Simulation summary

Q: What does DFT (r2SCAN) give for the (120) surface of Ba4SrF10 (I4/m) (ending in Ba4SrF10 over Ba4SrF10, from the bulk band edges)?
A: The electron affinity (EA) is -0.21 eV.

Task: estimate the hybrid DFT (HSE06) result for CaSnSiO₅(100) surface (No. 15) (terminated by O over O and CaSnSiO, from the bulk band edges).
Answer: electron affinity (EA) 2.63 eV